Simulation summary

When the gas-phase reaction WBr6 + NH3 → WBr5(NH2) + HBr is calculated with PBE0-D3(BJ) (remark: not checked against measurements), the 298 K reaction enthalpy is 9.4 kJ/mol and the ΔS of reaction at T = 298 K and p = 1 bar is 16 J/(mol K).

We ran rev-vdW-DF2//PBE0-D3(BJ) on the gas-phase reaction cyclo[C(CH2CH3)CH2CH2CH2CH] → cyclo[C(CH2)CH2CH2CH2CH] + CH3 and found that its ΔHr(T = 298 K) is 300.5 kJ/mol.

We ran r2SCAN-D4//ωB97X-D3(BJ) on the gas-phase ligand-exchange reaction WF₆ + AlCl₃ → WClF₅ + AlCl₂F (remark: not checked against measurements) and found that its ΔHr(T = 298 K) is 13.9 kJ/mol.

We ran PW6B95-D3(BJ)//ωB97X-D3(BJ) on the protolytic elimination of HCl from TaCl₅ + N₂H₄ to form Ta(NH₂NH)Cl₄ in the gas phase (remark: the same calculation in ωB97M-V missed its lab check on transition metals' reaction enthalpies) and found that its ΔHr(T = 298 K) is -23.8 kJ/mol.

When the gas-phase reaction Al(CH2CHCH2)Cl2 → AlHCl2 + CH2CCH2 is calculated with CCSD(T)//PBE0-D3(BJ) (remark: not checked against measurements), the ΔHr(T = 298 K) is 165.2 kJ/mol.

When the gas-phase reaction AlH2(CH3) → Al(CH3) + H2 is calculated with optB88-vdW//PBE0-D3(BJ) (remark: the same calculation in ωB97M-V missed its lab check), the ΔHr(T = 298 K) is 105.7 kJ/mol.

When the gas-phase reaction Hf(OMe)4 + NH3 → Hf(NH2)(OMe)3 + MeOH is calculated with CCSD(T)//PBE0-D3(BJ) (remark: not checked against measurements), the 298 K reaction enthalpy is 77.4 kJ/mol.

When the formation of Hf(N(CH₃)₂)3(SiH₃) and HN(CH₃)₂ from Hf(N(CH₃)₂)4 and SiH₄ in the gas phase is calculated with r2SCAN-D4//ωB97X-D3(BJ) (remark: not checked against measurements), the ΔHr(T = 298 K) is 81.1 kJ/mol.

When the gas-phase reaction SiF2(CH3)2 → C2H6 + SiF2 is calculated with ωB97M-V//PBE0-D3(BJ) (remark: not checked against measurements), the ΔHr(T = 298 K) is 202.3 kJ/mol.

We ran CCSD(T)//PBE0-D3(BJ) on the gas-phase reaction RuF3 + H2 → RuHF2 + HF (remark: not checked against measurements) and found that its 298 K reaction enthalpy is -65.6 kJ/mol.

When the gas-phase reaction SiCl(CH3)3 + cyclo[NHSiH2NHSiH2] → Si(CH3)3(NHSiH2NHSiH2Cl) (second reactant: a molecular model of a silazane ring of two Si; surface modeled: silicon nitride) is calculated with r2SCAN-D4//ωB97X-D3(BJ) (remark: not checked against measurements; a structure keeps a stray imaginary mode), the ΔHr(T = 298 K) is -95.7 kJ/mol.

When the gas-phase reaction WOCl4 + SiH4 → W(O)HCl3 + SiH3Cl is calculated with r2SCAN-D4//PBE0-D3(BJ) (remark: not checked against measurements), the 298 K reaction enthalpy is 0.0 kJ/mol.